First-principles data

crystal; system; theory; remark; result
non-crystalline SiO2 with 4.1 surface OH groups per square nanometer; reaction O-H* + Ru(cymene)(chd) → O-Ru(chd)(cymene·H)* (Ru(cymene)(chd) = (1,3-cyclohexadiene)(p-cymene)ruthenium), 1.45 nm² periodic slab model; ωB97M-V//r2SCAN+rVV10; "r2SCAN+rVV10 missed its lab check on barriers; a lower path may exist; one patch of a glass that a learned potential made; the adsorbed and transition states count from slightly different forms of the surface; the reference surface relaxed to a lower form; the slab has a lower form"; barrier height measured from the adsorbed state 1.94 eV
Si(111) with a monolayer of H (one on each outermost Si atom); etch step (*Si)SiI3 → *SiI + SiI2(g) (SiI2 leaving), lateral cell size: 1.15 nm²; HSE06-D3(BJ)//r2SCAN+rVV10; r2SCAN+rVV10 missed its lab check on barriers; "activation energy 1.52 eV; maximum energy increase from any state to any later state along the reaction path, counting desorption 1.89 eV"